Simulation summary

tetragonal Pb2HfTiO6 (P4mm, no. 99), neutral vacant O site (next to 2 Hf), relative to the pure elements, supercell of 30 atoms | PBE | formation energy: 4.9 eV
ilmenite-type sodium niobate (R-3, no. 148), neutral O self-interstitial, relative to the pure elements, supercell of 40 atoms | MACE-MPA-0 (machine-learned potential) | formation energy: 1.0 eV
tetragonal ordered Ge0.5Si0.5O2 (I41md, no. 109), neutral vacant Ge site, relative to the pure elements, supercell of 48 atoms | PET-OMat-S+D3(BJ) (machine-learned potential) | formation energy: 11.5 eV
rhombohedral GaAlO3 (R3, no. 146), neutral O self-interstitial, relative to the pure elements, supercell of 40 atoms | PBEsol | formation energy: 2.2 eV
orthorhombic hafnium silicate (Cmmm, no. 65), neutral vacant O site (next to 1 Hf and 2 Si), relative to the pure elements, supercell of 24 atoms | PBE (remark: doubtful: it includes the strain energy of another functional's geometry) | formation energy: 5.4 eV
monoclinic ordered AlP0.5As0.5 (Cm, no. 8), neutral P-on-As antisite defect, biaxially strained by -3.6% in the (11-20) plane ({110} in cubic notation), cell of 36 atoms, elemental reference states | MACE-MPA-0 (machine-learned potential) | formation energy: -0.5 eV
trigonal NbMoSe2S2 (P3m1, no. 156), neutral Se-on-Mo antisite defect, relative to the pure elements, supercell of 24 atoms | SCAN (remark: doubtful: it includes the strain energy of another functional's geometry) | formation energy: 5.4 eV
Ga5BP6 (P3m1), neutral B-on-Ga antisite (site 2 of 5), 36-atom cell, from the pure elements | rev-vdW-DF2 (remark: doubtful: it includes the strain energy of another functional's geometry) | formation energy: 0.4 eV